First-principles data

Compound, Symmetry, Case, Functional, Strain normal to the (0001) plane [%]
ordered W0.5Mo0.5Se1.75Te0.25, No. 156, under biaxial strain of +1% in the (0001) plane, PBE+D3(BJ), -0.398